Computed values

We ran r2SCAN meta-GGA on the (20-1) surface of Ba3Ga4Si2 [C2/m] (ending in Ga over Ba) and found that its tensile surface stress averaged over directions is 0.9 N/m.

When the Th3Si2 (1 0 0) surface [P4/mbm] (top layer half a layer of Th, then Si) is calculated with r2SCAN meta-GGA, the tensile surface stress averaged over directions is 1.4 N/m.

When the Ta10W (0 1 0) surface [C2/m] (top layer Ta10W, then Ta10W) is calculated with r2SCAN meta-GGA, the tensile surface stress averaged over directions is 2.8 N/m.

When the Sc3CoIn2 (1 0 1) surface [P4/mmm] (top layer Sc, then In) is calculated with r2SCAN meta-GGA, the tensile surface stress averaged over directions is 1.3 N/m.

When the Y2Fe2Si2C (0 0 1) surface [C2/m] (top layer YSi, then Fe) is calculated with r2SCAN meta-GGA, the tensile surface stress averaged over directions is 1.0 N/m.

When the LaRhSi (1 0 0) surface [P213] (top layer Si, then La) is calculated with r2SCAN meta-GGA, the tensile surface stress averaged over directions is 1.3 N/m.

When the SrCaCuGeSi2 (1 1 1) surface [Fmmm] (top layer GeSi, then SrCa) is calculated with r2SCAN meta-GGA, the tensile surface stress averaged over directions is 0.9 N/m.

We ran r²SCAN+rVV10 on the RbBa4Sb3O (1 0 1) surface [I4/mcm] (top layer half a layer of RbBa2, then Sb) and found that its tensile surface stress averaged over directions is 0.4 N/m.